Simulation summary

At the HISS level, Cd2Hg2STe3 in Cm shows a calculated band gap Eg of 0.6 eV.
According to HISS, a (11-20)-oriented surface of GaAl3P2As2 in P3m1 (7.9 Å thin film) has a calculated band gap Eg of 2.7 eV.
According to HSEsol, MgCdHgZnS4 in I-4 has a calculated band gap Eg of 2.3 eV.
According to DFT (LDA), a (100)-oriented surface of BaPdCuSb2 in P4/nmm (9.3 Å thin film) has a calculated band gap Eg of 0.0 eV.
According to MS1, W3Ta3Al2 in Pmm2 has a calculated band gap Eg of 0.0 eV.
At the hybrid DFT (HSE06) level, HfMoSn2Se8 in C2/m shows a calculated band gap Eg of 0.0 eV.
At the hybrid DFT (HSE06) level, a (010)-oriented surface of Pb3SnSe4 in C2/m (4.3 Å thin film) shows a calculated band gap Eg of 2.0 eV.
At the hybrid DFT (HSE06) level, the (001) surface of Ru3Rh2CoAl6 in Immm (18.8 Å film) shows a calculated band gap Eg of 0.0 eV.